- tetragonal PbSnZn₂Sb₄ (space group I4̄, tetragonal), under 6 GPa pressure: HSE06 (remark: doubtful) theoretical bandgap 0.3 eV
- monoclinic PtHf₂SeS₃Te₂ (space group Cm, monoclinic): rVV10 theoretical bandgap 0.0 eV